First-principles data

compound, case, method, remark, result
NH₂ on the bare (111) surface of bixbyite In₂O₃, "coverage 0.56 per nm², intact", r2SCAN+rVV10, "a self-trapped state could be lower; the gap nearly closes, so it's sensitive to the cell and method; a bond of the surface opens", net Bader charge on the adsorbate 0.20 e; vacuum level shift on adsorption -0.69 eV; magnitude of the adsorbate's Hirshfeld spin moment 0.00 μB
gaseous ScF2⁻, "singlet, anion of: scandium difluoride", ωB97M-V//ωB97X-D3(BJ), -, electronic energy of the triplet relative to the singlet 0.60 eV
bare Pt(111), "one impact of a neutral 6.8 eV Xe atom, incident at 45° from the normal, on a line that passes 1.30 Å from Pt at the top and 0.93 Å from Pt at the top, slab at 0 K", r2SCAN molecular dynamics, "one trajectory, not a mean", "greatest depth of the Xe (below the host's highest atom, negative above it) -1.81 Å; closest approach of the projectile to any Pt atom 2.20 Å; greatest recoil energy of any of the slab's Pt atoms 1.48 eV"
"bare Cu(111) following hydrogen adsorption, 1.5 × 10¹⁴ cm⁻² H added", 0.66 nm² cell, r2SCAN+rVV10, from a provisional projection, mean ICOHP of the intact back bonds to Cu before the modification (surface Cu bonded to 1 H of the added atoms) -0.86 eV; mean ICOHP of the intact back bonds to Cu after the modification (surface Cu bonded to 1 H of the added atoms) -0.79 eV